formula & space group & case & method & result \\
\hline
MgGa$_{2}$SnO$_{6}$ & R3, #146 & - & r2SCAN+D3(BJ) & ΔH$_{f}$ -2.23 eV per atom \\
SnPb3S3Se & Pmmm & - & r2SCAN & crystallographic density D$_{x}$ 7.076 g/cm3; mean nearest-neighbour distance 2.968 angstrom; a-axis lattice constant 4.232 angstrom; unit-cell edge length b 5.999 angstrom; unit-cell parameter c 8.461 angstrom; average distance from Pb to its 6 nearest neighbors 3.002 angstrom \\
YGaN$_{2}$ & R3m, #160 & - & PET-OMat-S (machine-learned potential) & bulk modulus K 119 GPa \\
Hf$_{2}$AlN & Immm, #71 & - & HSE06 & ΔH$_{f}$ -0.73 eV per atom \\
ordered K$_{0.5}$Rb$_{0.5}$O & Imm2, #44 & - & MS-PBEl & ΔH$_{f}$ -1.02 eV per atom \\
Zr4Pt3NiGe4 & R3m & on the lattice of Ti4Pt3NiGe4 & r2SCAN0 & calculated band gap E$_{g}$ 2.07 eV \\
Sn$_{2}$SiC$_{3}$ & Imm2, #44 & - & r2SCAN & lattice thermal conductivity at 300 K, averaged over x, y and z 96.69 W m-1 K-1; Tr(κ$_{L}$)/3 at 300 K with zero isotopic mass variance 156.0 W m-1 K-1 \\
CdZn2SeTe2 & P2 & -1.2% uniaxial strain along [010] & LDA & V/N 24.5 Å³ per atom \\